First-principles data

## D019 Fe3Sn, shear strain of +5.4% between the [11-20] and [0001] directions
DFT-r2SCAN results
lowest zone-centre optic mode frequency (negative when imaginary): 96.32 1/cm

## YPb2SbO6 [C2/m], +4.5% shear strain between [001] and [010]
vdW-DF2 results
lowest zone-centre optic mode frequency (negative when imaginary): -25.38 1/cm

## rhombohedral Ge5Sn3 [R3m]
DFT-PBEsol results
lowest zone-centre optic mode frequency (negative when imaginary): 36.50 1/cm

## YInO3 [Pnma]
r2SCAN+D3(BJ)-ATM results
lowest zone-centre optic mode frequency (negative when imaginary): 42.13 1/cm
orientationally averaged electronic relative permittivity ε_r,∞: 4.216
directionally averaged long-wavelength refractive index: 2.053